First-principles data

formula  case  method  remark  result
substrate-free Hf0.5Zr0.5O2 film 6 cation layers thick, cut parallel to the (110) plane of the tetragonal P42/nmc crystal  indices in the a, b, c = 3.6, 3.6, 5.2 Å setting, Hf/Zr alternating plane by plane, after adsorption of 4 H2O per side per 26 Å² cell  HSE06 on r2SCAN+rVV10 geometries  not checked against measurements; some molecules are loosely bound and turn easily; sensitive to the arrangement of H  absolute electrostatic potential energy difference between the vacuum regions on either side of the slab 0.01 eV; change in ionization potential relative to the bare film (from the bulk VBM, averaged over both surfaces) -1.46 eV
free-standing ZrO2 slab (parent phase: monoclinic P21/c, orientation: (010), cation layers: 6)  2 HCl adsorbed on each surface per 27 Å² cell  r2SCAN on r2SCAN+rVV10 geometries  not checked against measurements; sensitive to the arrangement of H  absolute electrostatic potential energy difference between the vacuum regions on either side of the slab 0.00 eV